According to PBEsol on r2SCAN geometries, Fe solute in cubic titanium mononitride in Fm-3m (chemical potentials bounded by the elemental phases or spontaneous vacancy formation, competing compounds not considered) (remark: the same calculation in r2SCAN missed its lab check) has an equilibrium activation energy for diffusion by the Ti vacancy mechanism, relative to its most stable site (Ti-rich limit) of 5.65 eV, an equilibrium activation energy Q for diffusion via N vacancies in the Ti-rich limit, measured from its lowest-energy site of 3.20 eV, an equilibrium activation energy Q for diffusion via Ti vacancies in the N-rich limit, measured from its lowest-energy site of 3.11 eV and an equilibrium activation energy for diffusion by the N vacancy mechanism, relative to its most stable site (N-rich limit) of 10.82 eV.
At the r2SCAN level, Pd substituting for Ru at the I1 intrinsic stacking fault on (0001) in hexagonal ruthenium metal in P6<sub>3</sub>/mmc (remark: this method missed its lab check; the reference site may not be converged) shows a Δγ per 1% of sites (dilute random solution estimate) of -11.1 mJ/m².
At the r2SCAN level, Na2HgPb in Cmcm (r2SCAN structure, axes c < b < a) shows a ρλ along the a axis at constant λ of 176 ×10⁻¹⁶ Ω m², a ρλ along the b axis at constant λ of 43.6 ×10⁻¹⁶ Ω m², a ρλ along the c axis at constant λ of 40.7 ×10⁻¹⁶ Ω m² and a ρ×λ figure of merit (constant mean free path, from the isotropic average of the conductivity tensor) of 56.4 ×10⁻¹⁶ Ω m².
According to PBEsol ΔSCF on r2SCAN+rVV10 geometries, a surface Rh atom (bonded to 9 Rh, and to Mo of the adsorbate; 0.1 Å above the adsorbate-free surface's top heavy atom; one of 3 alike) beside the adsorbed product of the step MoO2Cl* → MoO2* + Cl* (earlier: MoO2Cl2 dissociates at its bond to Cl) on bare Rh(111) (coverage 1.01 per nm²) (remark: its lab check passed, but had no case like this; the product may have lower forms) has an E<sub>B</sub>(Rh 3d5/2) (E<sub>F</sub> = 0, calibrated to one experimental line) of 307.05 eV and a Rh 3d5/2 binding energy shift relative to the substrate peak of -0.17 eV.
According to r2SCAN, an O atom (bonded to 3 In; to 4 In without the defect; 1.74 Å from the defect) at interstitial H (charge -1; as a hydroxyl; nearest metals In at 2.6 Å, In at 2.7 Å, In at 2.8 Å, In at 2.8 Å and In at 3.1 Å) in amorphous In2O3 (remark: such values missed their lab check; a learned potential made the glass; it may ionize in a larger cell; metals trap two of the electrons, and in HSE06 such forms are almost never as stable as charge +1; includes a lasting rearrangement of the glass) has a ¹⁷O quadrupole coupling C_Q (eQV_zz/h) of 4.43 MHz and an EFG asymmetry parameter η of 0.47.
At the r2SCAN level, a Ga dangling bond backed by two As atoms and one O atom near the Al<sub>2</sub>O<sub>3</sub> interface with the cation-terminated (001) face of In<sub>0.5</sub>Ga<sub>0.5</sub>As (0.4 Å into In<sub>0.5</sub>Ga<sub>0.5</sub>As from interface 1 (cation-terminated top (001) face of In<sub>0.5</sub>Ga<sub>0.5</sub>As, in contact with Al<sub>2</sub>O<sub>3</sub>)) (remark: one site in one model; one charge is only metastable; the same calculation in HSE06 failed its lab check on Si and SiC) shows a (+1/0) charge transition level above the VBM of In<sub>0.5</sub>Ga<sub>0.5</sub>As of 0.56 eV and a (0/-1) charge transition level above the VBM of In<sub>0.5</sub>Ga<sub>0.5</sub>As of 0.73 eV.
According to optB88-vdW//rev-vdW-DF2, the splitting of Ta(CH<sub>2</sub>)(CH<sub>3</sub>)<sub>2</sub>Cl<sub>2</sub>* into Ta(CH<sub>3</sub>)<sub>2</sub>Cl<sub>2</sub>* and CH<sub>2</sub>* on the Al<sub>3</sub>Ta(110) surface with aluminum as the outermost layer (remark: the same calculation in rev-vdW-DF2 missed its lab check) has an E<sub>TS</sub> − E<sub>IS</sub>, with the adsorbed reactant as initial state of 0.39 eV.
According to ωB97M-V//PBE0-D3(BJ), the gas-phase reaction AlMe2(OMe) → AlHMe2 + HCHO (remark: not checked against measurements; the saddle lies below the separated products) has a one-step enthalpy of the transition state relative to the reactants at 298 K of 189.1 kJ/mol, a single-step barrier height in Gibbs free energy at 298 K and 1 bar of 193 kJ/mol, a single-step barrier height in Gibbs free energy at 500 K and 1 bar of 194 kJ/mol and a single-step barrier height in Gibbs free energy at 700 K and 1 bar of 195 kJ/mol.
At the transition-state theory on optB88-vdW//r2SCAN+rVV10 level, the reaction MoCl5 → MoCl4* + Cl* at a full inhibitor layer of C6H6 (bound by C6H6 → C6H5* + ½ H2; 2.6 per nm²) on bare Mo(110) (1.54 nm² cell, gas at 10 Pa) (remark: not checked against measurements; an upper limit; the inhibitors move aside, over an unknown barrier; with estimated vibrations) shows a log10 γ (γ = reaction probability per collision) at 400 °C of 0.0.
At the r2SCAN on HSE06 geometries level, a nearest-neighbor N<sub>O</sub>–F<sub>i</sub> pair in α-quartz silicon dioxide in P3<sub>2</sub>21 (charge +1, spin 1/2, about C1 symmetry, nucleus: Si with 3 O at 1.58 Å and 1 N at 1.84 Å, 1.84 Å from the atom with the most spin) shows a net spin within the atom's Voronoi cell of -0.008 electrons.
At the PBEsol on rescaled r2SCAN geometries (VASP) level, In_Si at the (111) extrinsic stacking fault in cubic elemental silicon in Fd-3m (net charge 0, dopant plus its carrier, as at high doping levels) (remark: not checked against measurements) shows a segregation energy at the site closest to the fault plane (negative = bound) of -0.085 eV and a ΔE<sub>seg</sub> (most favorable site near the fault, negative = segregation favored) of -0.114 eV.
At the r2SCAN+rVV10 level, rutile-structured TiO<sub>2</sub> with 2 gallium substituted for titanium and 1 missing oxygen atom per 8 formula units (lowest-energy configuration found, (110) film under 0% biaxial strain, space group Cm) (remark: not checked against measurements; for one orientation of the dopants) shows an O-projected weight of the valence band edge of 0.98, a titanium character of the conduction-band-edge states of 0.88, a gallium character of the conduction-band-edge states of 0.06 and an oxygen character of the conduction-band-edge states of 0.06.